Computed values

Calculations on gaseous Si(SiMe3)Cl3 (name: trichloro(trimethylsilyl)silane) with CCSD(T)//ωB97X-D3(BJ) (remark: not checked against measurements) yield an electron affinity (adiabatic) of 0.37 eV and a VDE of the anion of 2.54 eV.

With BEEF-vdW on rev-vdW-DF2 geometries, we obtain for an ordered monolayer of the amine C6H7N (R-NH2 → RNH2*, R = phenyl) on bare GaN(10-10) surface (Γ = 4.06 molecules nm⁻², 2/cell) (remark: not checked against measurements; protons moved, so the layer isn't quite the equation's product) a reaction energy per molecule relative to the uncoated surface and gas-phase molecules (negative = favorable) of -1.96 eV.

Calculations on heavily doped InAs (F-43m) with 3.12% substitution of In by Zr ([Zr] = 5.6×10²⁰ cm⁻³) (periodic array of neutral dopants, at the undoped r2SCAN+rVV10 lattice, site symmetry 222, no spin-orbit coupling) with r²SCAN (remark: not checked against measurements; another form is close in energy, and other methods may prefer it; dopant states pin the Fermi level, so the carrier count is an estimate) yield a zirconium character of the conduction band edge of 0.4 % and a difference in conduction band edge energy between spin channels (minority minus majority) of 0.010 eV.

With HSE06 ΔSCF, we obtain for a Ga atom (bonded to 4 O at 1.82 to 1.92 Å; 2.3 Å from the defect's centre; 1.2 Å into the amorphous InGaZnO4 from the interface) at an O vacancy with added H and F (charge +2; 0.6 Å into the amorphous InGaZnO4 from the interface) in a stack of amorphous Al2O3 on amorphous InGaZnO4 (remark: atoms' shifts narrowly missed their lab check; one small model of the interface; includes a wider rearrangement of the stack; an unsure alignment) a Ga 2p chemical shift from the average binding energy in the bulk-like region of the amorphous InGaZnO4 in the absence of the defect of 0.84 eV.

With HSE06 on r2SCAN geometries, we obtain for an O atom (bonded to 4 Zn at 1.95 to 2.04 Å) in amorphous indium zinc oxide with an atomic In:Zn ratio of 1:2 (defect-free quenched configuration #5) (remark: such values missed their lab check; a learned potential made the glass) a ¹⁷O quadrupolar coupling constant C_Q of 2.92 MHz.

Calculations on gaseous Cr(CO)5(CNMe)⁺ (doublet, cation of: pentacarbonyl(methyl isocyanide)chromium) with ωB97X-D3(BJ) yield a min. Cr-C distance (centre to ligand) of 1.972 angstrom, a longest Cr(center)–C(ligand) distance of 2.050 angstrom, a smallest angle subtended at chromium by two bonded carbon atoms of 85 degrees and a ∠(C–Cr–C)_max of 180 degrees.

Calculations on a Xe atom (no bond to the surface) of reacted XeF2 (split into Xe (with no bond to the surface) and 2 × F (on Si)) on NH2- and H-passivated Si(100)-2×1 (one of each per dimer, NH2 lining one side of the row and H the other) (areal coverage of 0.85 per square nanometer) with r2SCAN+rVV10 (remark: other products may be lower) yield a z − z(top heavy atom of the adsorbate-free surface) of 2.3 angstrom.

With one-shot HSE06 on r2SCAN+rVV10 orbitals and geometries, we obtain for a free-standing (101) film of 8 cation layers cut from polar orthorhombic (Pca21) Hf0.5Zr0.5O2 (polar axis c, Hf and Zr in alternate planes, with 1 HF taken up on each face per 37 Å² cell) (remark: not checked against measurements; includes the effect of the field from its faces' net charge; the bare film is only metastable; it may have no barrier to the lower form; only metastable) a binding energy per adsorbed HF relative to the pristine film (negative for favorable binding) of -2.804 eV.

Calculations on an O atom (neighbours Zn at 1.94 Å (which has 3 O), Zn at 1.95 Å (4 O), Zn at 1.98 Å (4 O), Zn at 2.02 Å (4 O); 2.9 Å from the defect) at an O vacancy holding one H (charge 0; as H on metal; the missing O was bonded to 1 Ga and 2 Zn; nearest metals Ga at 1.6 Å, Zn at 1.9 Å, Zn at 1.9 Å, Zn at 2.9 Å and Ga at 3.2 Å) in amorphous gallium zinc oxide with an atomic Ga:Zn ratio of 1:5 with LAK on r2SCAN geometries (remark: not checked against measurements; a learned potential made the glass; it may ionize in a larger cell; this form is never the stable one in HSE06) yield a ¹⁷O isotropic hyperfine coupling constant of -58.4 MHz, a smallest-magnitude principal component of the oxygen-17 hyperfine interaction of -47.8 MHz, a ¹⁷O HFC tensor principal value of intermediate magnitude of -47.9 MHz and a principal value of A(¹⁷O) with the largest magnitude of -79.5 MHz.

With B3LYP-D4/C-PCM, we obtain for the first intermediate of Si-Ge bond rupture in SiH2(OH)-GeH3 (cluster representation of SiGe) by HF2⁻ and NH4⁺ in water (3 further explicit waters, etchant at 1 mol/L, its parts already together, associative path; at this point: adduct) a r(Si–Ge_leaving) of 2.390 angstrom, a length of the new Si-F bond of 2.048 angstrom and an entering group–reaction centre–leaving group bond angle of 84 degrees.

With r2SCAN ΔSCF on r2SCAN+rVV10 geometries, we obtain for a C atom (bonded to H and 2 C; one of 5 alike) of intact adsorbed (benzene)(1,3-cyclohexadiene)ruthenium on (2×2)-O/Ru(0001) (0.25 ML, hcp hollow) (areal coverage of 0.99 per square nanometer) (remark: its lab check passed, but had no case like this; partly dissociated, with a bond stretched by over 18%; at best metastable, as a reacted form is lower) an EB(C 1s) (EF = 0, calibrated to one experimental line) of 284.02 eV.

With r2SCAN-D4//ωB97X-D3(BJ), we obtain for the gas-phase dissociative electron attachment e⁻ + MnCp(CO)2(N2) → MnCp(CO)2⁻ + N2 (remark: not checked against measurements; the double hybrid and the other functionals disagree) a thermodynamic threshold (T = 0 K) of -0.34 eV.

With r2SCAN ΔSCF on r2SCAN+rVV10 geometries, we obtain for a surface O atom (bonded to Ge, and to Ti of the adsorbate; 0.1 Å above the adsorbate-free surface's top heavy atom) beside the adsorbed product of the step O-H* + Ti(OiPr)4 → O-Ti(OiPr)3* + iPrOH on OH- and H-passivated Ge(100)-2×1 (one of each per dimer, OH lining one side of the row and H the other) (areal coverage of 0.78 per square nanometer) (remark: its lab check passed, but had no case like this; the product may have lower forms) a BE(O 1s) relative to E_vac of the surface prior to adsorption (single-line experimental calibration) of 534.98 eV.

Calculations on the ligand transfer F* + GeCl4 → Cl* + GeFCl3, which hands Cl to a top Sc atom (originally bonded to 5 F) on ScF3(100) at its fivefold site (1.62 nm² cell) with r2SCAN+rVV10 yield a length of the newly formed Cl-Sc bond in the product of 2.66 angstrom.

With PBEsol ΔSCF on r2SCAN+rVV10 geometries, we obtain for a surface O atom (bonded to 2 Hf, and to B of the adsorbate; level with the adsorbate-free surface's top heavy atom) beside intact adsorbed BF3 on bare m-HfO2(-111) surface (areal coverage of 0.76 per square nanometer) (remark: its lab check passed, but had no case like this) a BE(O 1s) relative to E_vac of the surface prior to adsorption (single-line experimental calibration) of 536.30 eV and a XPS chemical shift of O 1s from the substrate component of 0.64 eV.

With r²SCAN, we obtain for an O atom (bonded to 1 In, 1 Ga and 2 Zn; 3.89 Å from the defect) at an O vacancy holding two H (charge 0; as two H on metals; the missing O was bonded to 3 In and 1 Zn; nearest metals In at 2.0 Å, Zn at 2.3 Å, In at 2.5 Å, In at 2.5 Å and Zn at 2.6 Å) in amorphous phase of In-Ga-Zn-O with 2:1:3 cation stoichiometry (remark: not checked against measurements; a learned potential made the glass; with the core hole its sign may differ) a ΔEB(O 1s, initial state) with respect to the pristine-film O average of 0.63 eV and an O 1s BE shift (initial state only, same atom, defective minus pristine) of 0.17 eV.

With r2SCAN+rVV10, we obtain for a rearranged form of α-cristobalite SiO2(101) with NH2, after adsorbing 1.2 HF per nm² (1.63 nm² cell) (remark: the surface is metastable, as it has a lower form) a pre-modification mean Bader charge of surface Si that becomes bonded to 1 added F of 3.33 e, a q_Si from Bader analysis, averaged over surface Si with 1 bonded added F, after modification of 3.37 e, a mean interatomic distance, prior to modification, along the Si–O back bonds that stay intact, for surface Si binding 1 added F of 1.621 angstrom and a dbb(Si–O), mean over intact back bonds, after modification, surface Si bonded to 1 added F of 1.605 angstrom.

With LAK on r2SCAN geometries, we obtain for a Ga atom (bonded to 4 O; 3.58 Å from the defect) at an O vacancy (charge +2; the missing O was bonded to 1 In and 2 Ga; nearest metals Ga at 1.8 Å, In at 2.1 Å, Ga at 2.6 Å, Ga at 3.2 Å and In at 3.3 Å) in amorphous indium gallium oxide with an atomic In:Ga ratio of 1:2 (remark: such values missed their lab check; a learned potential made the glass; includes a lasting rearrangement of the glass) a ⁷¹Ga quadrupolar coupling constant C_Q of 17.0 MHz.

With r2SCAN on r2SCAN+rVV10 geometries, we obtain for 2H-MoSe2 (space group P63/mmc) with S replacing 1% of the Se atoms (3.2×10²⁰ cm⁻³) (layered bulk crystal, periodic neutral dopants, pristine r2SCAN+rVV10 cell, no SOC) (remark: not checked against measurements) a VBM energy of the doped crystal relative to the pristine VBM, after alignment at the host cores of 0.004 eV, a fraction of spectral weight preserved at the valence band edge of 100 %, a fraction of the valence band edge state on sulfur of 0.3 %, a CBM energy of the doped crystal relative to the pristine CBM, after alignment at the host cores of 0.005 eV, a spectral weight retained by the conduction band edge of 100 % and a sulfur character of the conduction band edge of 0.2 %.

Calculations on SiHCl3* dissociation into SiHCl2* and Cl* on the Si-terminated (112) surface of tetragonal MoSi2 with 14.5 preadsorbed F atoms per nm² (lateral cell area: 1.24 nm²) with RPBE//rev-vdW-DF2 (remark: the layer has a lower arrangement that the search missed; the surface itself rearranges; the layer rearranges into a higher form than its reference, and a lower one may exist; may include a further rebuilding of the surface) yield a saddle-point energy with respect to the gaseous reactant of 4.49 eV and a transition-state energy relative to that on the clean surface, both referenced to the gas phase of 3.45 eV.

With r2SCAN+rVV10, we obtain for wurtzite ZnO with 8.33% Na and 8.33% Sc on the cation sublattice (stress-free, Zn40Na4Sc4O48 SQS supercell, one configuration) (remark: the same calculation in HSE06 missed its lab check) a calculated band-gap energy (counting any defect levels) of 1.37 eV.

Calculations on the reaction SiCH3* → CH3* + Si* on Si-terminated NbSi2(10-12) precovered with 9.8 C per nm² (lateral cell area: 1.53 nm²) with harmonic transition-state theory on r2SCAN+rVV10//rev-vdW-DF2 (remark: the same calculation in rev-vdW-DF2 missed its lab check on clean surfaces' barriers; the surface itself rearranges; the layer rearranges into a lower form than its reference; the layer has a lower arrangement that the search missed; counts from the reactant's rearranged layer; the top may be too high, as its layer is in a higher form than the reactant's; the search may have missed a lower arrangement of the layer; may include a further rebuilding of the surface; the layer is metastable) yield a log10 of the forward rate coefficient in s⁻¹ at 200 °C of -6.6, a log10 of the forward rate coefficient in s⁻¹ at 300 °C of -3.2 and a log10 of the forward rate coefficient in s⁻¹ at 400 °C of -0.9.

With rev-vdW-DF2, we obtain for the reaction Al(iPr-amd)(CH3)2* → Al(iPr-amd)(CH3)* + CH3* on Al/Cu-terminated θ-CuAl2(101) (iPr-amd: N,N'-diisopropylacetamidinate) (remark: this method puts whole depositions too far uphill) a ΔE_rxn (species adsorbed separately) of -0.48 eV.

Calculations on an O atom (bonded to 3 Si at 1.76 to 1.81 Å; 2.4 Å from the defect's centre; 0.3 Å into the Si from the interface) at interstitial H (charge +1; 0.1 Å into the amorphous SiO2 from the interface) in a stack of SiO2 on Si(110) with HSE06 ΔSCF (remark: atoms' shifts narrowly missed their lab check; one small model of the interface; atoms move off their sites) yield a change in the same atom's O 1s binding energy on introducing the defect of 2.38 eV.

With HISS, we obtain for a germanium dangling bond back-bonded to three oxygen atoms near the interface of GeO2 with Ge(111) (5.9 Å into the a-GeO2 from interface 2) (remark: one site in one model; its depth differs with its charge; the same calculation in HSE06 missed its lab check) an effective correlation energy U for defect charge q = 0 of 0.33 eV.

With r2SCAN+rVV10 on rescaled r2SCAN geometries, we obtain for interstitial C in PtAl2 in Fm-3m (another low site, C takes a site of Pt and pushes that atom out, C next to 6 Al, host Pt displaced off the lattice sites, 0.60 Å from the nearest ideal Pt site) (remark: not checked against measurements; the lowest interstitial has a host atom off its site, which may take a high barrier to reach) an energy above the r2SCAN most stable configuration, 5-fold Al-coordinated C with host Pt shifted from its lattice positions, ZPE not included of 0.00 eV.

Calculations on interstitial Ir in TaN in P-6m2 with RPBE on r2SCAN geometries (remark: not checked against measurements; it pushes an atom of N off its site) yield a solution energy of Ir relative to bulk Ir of 11.56 eV.

Calculations on a shorted ferroelectric capacitor with P4mm PbZr0.5Ti0.5O3(001) meeting the terminal Co plane of CoAl(001) at both interfaces (17 cation planes thick, ending in PbO, ordered alloy, CsCl-type CoAl strained to fit the film, abrupt single-domain model, planes counted from the interface that the polarization points away from) with r2SCAN+rVV10 (remark: not checked against measurements) yield a layer-averaged cation Bader charge (cation layer 1) of 1.32 e, a layer-averaged cation Bader charge (cation layer 2) of 2.46 e, a layer-averaged cation Bader charge (cation layer 3) of 1.40 e, a layer-averaged cation Bader charge (cation layer 4) of 2.46 e, a layer-averaged cation Bader charge (cation layer 5) of 1.40 e and a layer-averaged cation Bader charge (cation layer 6) of 2.46 e.

Calculations on an In–H defect pair (In_{Sn}–H_{i}) in rutile stannic oxide in #136 (charge +1, spin 1/2, about C1 symmetry, nucleus: Sn with 6 O at 2.04 to 2.09 Å, 4.78 Å from the atom with the most spin) with r2SCAN on HSE06 geometries yield a site spin magnetisation (Voronoi-cell integration) of 0.000 electrons.

Calculations on a Zn atom (neighbours O at 2.01, 2.10, 2.11, 2.14 and 2.19 Å; nearest metal Zn at 3.01 Å) in amorphous In-Ga-Zn oxide (In:Ga:Zn = 2:3:1) (defect-free, quenched sample 3) with r2SCAN ΔSCF (remark: not checked against measurements; a learned potential made the glass) yield a Zn 2p binding energy relative to the average for zinc in the defect-free film of 0.14 eV.

Calculations on intergranular diffusion of Si along the Σ9 (114)[1-10] symmetric tilt boundary in bcc W with RPBE (remark: the same calculation in r2SCAN missed its lab check) yield a segregation energy relative to the most stable site in bulk W (negative = favourable) of -1.53 eV.

With PBEsol ΔSCF on r2SCAN geometries, we obtain for a Bi-for-Ti substitution (Bi_{Ti}) in anatase titania in #141 (charge -1, atom: O with 2 Ti at 1.91 to 1.95 Å and 1 Bi at 2.30 Å, 2.3 Å from the defect) (remark: such values missed their lab check) a change in oxygen 1s binding energy from its perfect-crystal value of -0.37 eV.